Calculated properties

one Sc atom on free-standing monolayer GaSe with one Se vacancy in the upper face was studied in HSE06+rVV10 on r²SCAN+rVV10 geometries (remark: the same calculation in r2SCAN+rVV10 missed its lab check; a lower state that displaces an atom of the sheet isn't counted), where its adsorption energy at the most stable site, relative to the isolated atom (positive = bound) equals 3.62 eV and its lowest-energy-site energy with respect to an adatom on the pristine monolayer equals -1.43 eV.
A Ga atom (bonded to 4 O; 3.22 Å from the defect) at an O vacancy with one H 2.7 Å away (charge -1; as H on metal; the missing O was bonded to 2 In and 1 Zn; the metals nearest to the vacant site are Zn at 1.7 Å, In at 1.7 Å, In at 2.3 Å, Zn at 3.2 Å and In at 3.3 Å) in amorphous InGaZnO4 of low density (5.53 g/cm³) was studied in LAK on r²SCAN geometries (remark: such values missed their lab check; a learned potential made the glass; metals trap two of the electrons, and in HSE06 such forms are almost never as stable as charge +1; the sign means little, as η is near 1), where its C_Q (e²qQ/h) of ⁷¹Ga equals 16.0 MHz.
Within r²SCAN on HSE06 geometries, the Y-Zr pair (YLa–ZrLa) in hexagonal La2O3 (charge 0, spin 1/2, about Cs symmetry, nucleus: La with 7 O at 2.34 to 2.77 Å, 6.46 Å from the atom with the most spin, mean of 2 alike) (remark: this charge is never the stable one) is found to have a local spin population from Voronoi analysis of 0.005 electrons.
the reaction HN(CH3)2* → N(CH3)2* + H* on Al-terminated γ-TiAl(110) precovered with 8.8 C per nm² (1.37 nm² cell) was studied in rev-vdW-DF2 (remark: this method missed its lab check on clean surfaces' barriers; the layer has a lower arrangement that the search missed; the surface itself rearranges; counts from the reactant's rearranged layer; may include a further rebuilding of the surface; the layer is metastable), where its difference in gas-referenced transition-state energy between the covered and clean surfaces (covered − clean) equals -1.15 eV.
Within PBEsol on rescaled r²SCAN geometries, the bound Ar–vacancy pair, with the vacancy on the Rh site, in rhodium silicide RhSi in Pnma (Ar next to 3 Rh and 5 Si, host Si displaced off the lattice sites, including the vacancy's formation, Ar taken from Ar gas, removed Rh referred to the pure element) (remark: not checked against measurements) is found to have an energy of solution ΔE_sol (ZPE not included) of 8.30 eV and a solution energy with zero-point vibrational energy (ZPVE) evaluated at the r2SCAN level of 8.34 eV.
Within HSE06 band edges on the r²SCAN+rVV10 line-up, a shorted ferroelectric capacitor with P4mm KNbO3(001) meeting the terminal Ir plane of IrAl(001) at both interfaces (16 cation planes thick, ending in NbO2 below and KO above, CsCl-type IrAl strained to fit the film, abrupt single-domain model, polarized toward the top interface) (remark: this method missed its lab check; the electrode is strained by up to 6.1%; sensitive to the k-mesh; carriers spilled into the film in r2SCAN+rVV10, so barriers and fields reflect a pinned band edge, not the interface) is found to have a Φn (P pointing away from the interface) of 0.35 eV, an n-type Schottky barrier with polarisation pointing towards the interface of -0.09 eV, a hole Schottky barrier height with polarization pointing away from the interface of 2.56 eV and a Schottky barrier for holes ΦBp (P toward the contact) of 3.00 eV.
Within r²SCAN on HSE06 geometries, Ca on Ga's site next to Fe on Ga's site in beta-Ga2O3 in C2/m (charge -1, spin 5/2, on the Ga site with 6 O at a mean 2.00 Å and the Ga site with 6 O at a mean 2.00 Å, about C1 symmetry, nucleus: O with 2 Ga at 1.83 to 1.85 Å and 1 Fe at 1.99 Å, 1.99 Å from the atom with the most spin) is found to have a ¹⁷O quadrupole coupling constant of 5.85 MHz and a local spin population from Voronoi analysis of 0.108 electrons.
The P-vacancy pair (PSi–VSi) in 3C-SiC in F-43m (3C polytype, charge 0, spin 3/2, about Cs symmetry, nucleus: Si with 4 C at 1.84 to 1.90 Å, 3.72 Å from the atom with the most spin, mean of 2 alike) was studied in r²SCAN on HSE06 geometries (remark: the isotropic part lacks core polarization), where its ²⁹Si isotropic hyperfine coupling constant equals 9.49 MHz and its ²⁹Si anisotropic hyperfine parameter b (with A∥ = a + 2b) equals 0.15 MHz.
Within transition-state theory with Eckart tunneling on PW6B95-D3(BJ)//ωB97X-D3(BJ), the vapor-phase conversion of Mo(CH2CHCHCH2)2 into MoH(CH2CHCHCH2)2(CH3) via CH4 oxidative addition (remark: the same calculation in ωB97M-V missed its lab check on rates; one step's saddle wasn't found in DFT; needs a change of spin, so may be far slower; another path, which needs no crossing of spins, may set the rate; may be far slower at low pressure) is found to have a log10 of the HPL rate coefficient (cm³ molecule⁻¹ s⁻¹) on the singlet PES at 100 °C of -16.9, a log10 of the HPL rate coefficient (cm³ molecule⁻¹ s⁻¹) on the singlet PES at 200 °C of -16.3, a log10 of the HPL rate coefficient (cm³ molecule⁻¹ s⁻¹) on the singlet PES at 300 °C of -15.9 and a log10 of the HPL rate coefficient (cm³ molecule⁻¹ s⁻¹) on the singlet PES at 400 °C of -15.6.
O-vacancy defect near the interface between HfO2 and Si(001) (2.7 Å into the amorphous HfO2 from interface 1, the upper (001) face of Si against HfO2) was studied in r²SCAN (remark: one site in one model; one charge is only metastable; the same calculation in HSE06 missed its lab check), where its thermodynamic transition level ε(+1/0) relative to the Si valence band maximum equals 1.06 eV.
a NbCl5 adsorbate on Si-terminated NbSi2(10-12) bearing 5.2 I atoms nm⁻² (1.53 nm² cell) was studied in r²SCAN+rVV10//rev-vdW-DF2 (remark: the same calculation in rev-vdW-DF2 missed its lab check on clean surfaces), where its adsorption energy ΔE_ads (exothermic negative) equals -0.86 eV.
Si–O bond cleavage in Si(OH)2F-OSiH3 (a cluster model of SiO2) by HF2⁻ in aqueous solution (2 further explicit waters, etchant at 1 mol/L, associative path) was studied in LC-ωPBE-D3(BJ)/SMD//B3LYP-D4 (remark: this method missed its lab check; rough, as its top isn't a saddle), where its largest free energy barrier at 25 °C measured from the reactants or any preceding minimum equals 37.4 kJ/mol and its lg(k/s⁻¹) per bond from Eyring theory at 25 °C and c(etchant) = 1 mol/L equals 6.2.
The Si-H pair (Si_B–H_i) in h-BN in P63/mmc (at the measured lattice, charge +1, spin 1/2, about Cs symmetry, nucleus: B with 3 N at 1.42 to 1.47 Å, 2.65 Å from the atom with the most spin, mean of 2 alike) was studied in PBEsol on HSE06 geometries (remark: this charge is never the stable one), where its ¹¹B isotropic HFCC equals -0.76 MHz, its A_dip(¹¹B) (A∥ = A_iso + 2A_dip) equals 0.66 MHz, its boron-11 quadrupole coupling constant (QCC) equals 3.42 MHz and its local spin population from Voronoi analysis equals 0.009 electrons.
Within rev-vdW-DF2, a bilayer of α-In2Se3-type Ga2Te3 (fourfold side down) on α-In2Se3-type Ga2Te3 (fourfold side up) sliding from AcBbA BaAcB to AcBbA CbBaC stacking (sites lettered from the bottom, anions in capitals) (remark: not checked against measurements; rough, as the gap is nearly or fully closed; a layer's own planes slip at some shifts, so it may keep its form only by symmetry; sensitive to the choice of valence shells) is found to have an interlayer binding energy (in AcBbA CbBaC stacking) of 16.69 meV/Å².
Within harmonic transition-state theory on r²SCAN+rVV10//rev-vdW-DF2, the reaction Hf(CH3O)(MeCp)2(NH)* + H* → Hf(MeCp)2(NH)* + CH3OH* on Hf/N-terminated HfN(100) (remark: the same calculation in rev-vdW-DF2 missed its lab check on barriers; an adsorbate's ring lies on the surface, and has nearly left its metal; a much lower path may exist; only an estimate, as no saddle converged) is found to have a log10 of the reverse rate constant in s⁻¹ at 300 °C, per site at unit coverages of -3.1.
Within ωB97M-V//r²SCAN+rVV10, the ligand transfer F* + Al(CH3)3 → CH3* + AlF(CH3)2, which hands CH3 to a top Hf atom (originally bonded to 5 F and 3 O) on fluorinated monoclinic HfO2(-111), with 18.3 F per nm² (1.31 nm² cell) (remark: r2SCAN+rVV10 missed its lab check on barriers; a higher saddle may lie on the way; a more strongly bound state lies off this path; the starting site has a lower form; the surface is metastable, as it has a lower form) is found to have an overall barrier including desorption (largest rise from any state to a later one) of 1.39 eV.